Within DFT-PBEsol, epitaxial Au strained to the in-plane lattice of Nb(100) (remark: the same calculation in r2SCAN+rVV10 missed its lab check on wetting) is found to have an energy per atom to add monolayer 1 from the unstrained bulk metal (negative if it wets) of -1.03 eV, an energy per atom to add monolayer 2 from the unstrained bulk metal of -0.19 eV, an energy per atom to add monolayer 3 from the unstrained bulk metal of 0.11 eV, a change in surface energy from the first monolayer, against the bulk metal of -1.54 J/m², a binding energy per atom of the first monolayer against free atoms (positive if bound) of 4.76 eV and an energy per atom to bury the first monolayer under the substrate's top layer of 1.47 eV.

Within transition-state theory on optB88-vdW//r2SCAN+rVV10, TiCl4 adsorbed on a full inhibitor layer of butanethiol (bound by BuSH → C4H9S* + ½ H2; 5.7 per nm²), less one molecule per cell, on bare Ru(0001) surface (surface cell area 1.57 nm², p = 10 Pa) (remark: not checked against measurements; each molecule is taken to wait as the bound ion; it binds more strongly between the inhibitors; the adsorbed precursor is ionized, so this holds only at about one per cell; with estimated vibrations) is found to have a log10 of the equilibrium fractional coverage by the intact molecule, ignoring reactions (250 °C) of -2.8.

Within rev-vdW-DF2, Ni(111) with adsorbed C6H6 (remark: this method missed its lab check on binding energies) is found to have a harmonic free energy of adsorption at 10 Pa (200 °C) of -0.57 eV, a harmonic free energy of adsorption at 10 Pa (300 °C) of -0.31 eV and a harmonic free energy of adsorption at 10 Pa (400 °C) of -0.05 eV.

Within r2SCAN-D4//PBE0-D3(BJ), the gas-phase reaction InMe2(iPr) → InMe2 + iPr (remark: not checked against measurements) is found to have a bond dissociation enthalpy at 298 K of 192.6 kJ/mol.

a free-standing (010) slab of polar orthorhombic (Pca21) HfO2 with 6 cation layers (polar axis: c, adsorbed HF: 2 per face, cell area: 26 Å²) was studied in one-shot HSE06 on r2SCAN+rVV10 orbitals and geometries (remark: not checked against measurements; sensitive to the arrangement of H; the k-mesh can miss a band edge), where its electron affinity (from the bulk band edge, mean of both faces) equals 2.37 eV.

Within DFT-r2SCAN, an H atom (neighbours Zn at 1.71 Å (which has 4 O), Zn at 1.85 Å (3 O), In at 1.96 Å (4 O); nearest O at 2.42 and 2.52 Å) at an O vacancy holding two H (charge +1; as two H on metals; the missing O was bonded to 1 In and 3 Zn; nearest metals Zn at 1.7 Å, In at 1.9 Å, Zn at 2.2 Å, Zn at 2.7 Å and In at 3.2 Å) in amorphous ternary oxide containing indium and zinc in a mole ratio of 1 to 2 (remark: a learned potential made the glass; this form is never the stable one in HSE06) is found to have a net s spin on the atom (in its PAW sphere) of 0.097 electrons.

Within DFT-HSE06, W_Si in Si2ON2 (disilicon dinitride oxide) in Cmc21, No. 36 is found to have a distance from the W atom to its nearest neighbour, O (charge +2) of 1.79 Å, a displacement of the W atom from the lattice site (charge +2) of 0.06 Å, a distance from the W atom to its nearest neighbour, O (charge +1) of 1.82 Å, a displacement of the W atom from the lattice site (charge +1) of 0.13 Å, a distance from the W atom to its nearest neighbour, O (charge 0) of 1.85 Å and a displacement of the W atom from the lattice site (charge 0) of 0.24 Å.

Within ωB97M-V/SMD//B3LYP-D4 with 12 explicit outer waters, [CrO(O2)2(H2O)] dissolved in water (roughly pentagonal pyramidal, singlet, ligand bound by 4 O; ligand, in any protonation state: peroxide) is found to have a total intrinsic atomic orbital charge on the outer waters of 0.21 e.